* Ni2Te3O8 (C2/c), at 300 K: r2SCAN+U heat-carrier mean free path (median) 37 nm, median group velocity vg of the heat carriers 2.3 km s⁻¹, median phonon lifetime (heat-carrying modes) 15 ps
* HgCd3Te4 (I-42m), conduction-band electrons: HSE06 + SOC 600 K Seebeck coefficient when doped to 1e+18 carriers per cubic centimeter -262 μV/K, 600 K Seebeck coefficient when doped to 1e+19 carriers per cubic centimeter -106 μV/K
* phi-AgIn2 (I4/mcm): r2SCAN ħω_p 8.2 eV, vF,rms 1.25 ×10⁶ m/s, logarithmic moment ωln of the Eliashberg function 6.9 meV, coupling-weighted RMS phonon energy 8.6 meV, EPC constant λ × second moment of the phonon energy ⟨ω²⟩ 59 meV², energy below which phonons contribute 50% of the EPC constant λ 6.4 meV
* YBiV2O8 (I-4m2): r2SCAN highest phonon frequency ω_max 949 cm⁻¹, highest Γ-point LO phonon wavenumber 947 cm⁻¹, centroid of the phonon DOS 366 cm⁻¹, Debye temperature from the mean lattice vibrational frequency 702 K, widest phononic band gap 260 cm⁻¹, zero-point energy 68.1 meV/atom
* Pb2HgO2I2 (C2/m), at 300 K: r2SCAN+rVV10 lattice thermal conductivity κL in the a direction 1.9 W/(m K), κL along b 1.6 W/(m K), lattice thermal conductivity κl in the c direction 1.0 W/(m K)
* MnAlW2O8 (Pc): r2SCAN+U and HSE06 frequency of the most intense IR-active phonon 305 cm⁻¹, IIR of the strongest band 1269 km/mol, total infrared intensity 13720 km/mol, highest infrared-active longitudinal optical mode frequency 878 cm⁻¹
* AgRhS2 (P21/m): r2SCAN E above hull 0.0 meV/atom, atomisation energy per atom 4.02 eV per atom, ρ_calc 5.90 g/cm³
* rock-salt potassium bromide: r2SCAN+rVV10 one-dimensional rms displacement of K atoms at 0 K 0.066 Å, one-dimensional rms displacement of Br atoms at 0 K 0.057 Å